{"formula": "a-InGaZnO4 (cooling rate 3 K/ps)", "case": "O atom (bonded to 2 In, 1 Ga and 1 Zn; 3.70 Å from the defect) at interstitial H (charge +1; as a hydroxyl; nearest metals Ga at 2.3 Å, In at 2.5 Å, In at 2.8 Å, In at 3.1 Å and Zn at 3.2 Å)", "xc": "LAK on r2SCAN geometries", "remark": "such values missed their lab check; a learned potential made the glass", "quadrupole coupling C_Q of ¹⁷O [MHz]": -3.50}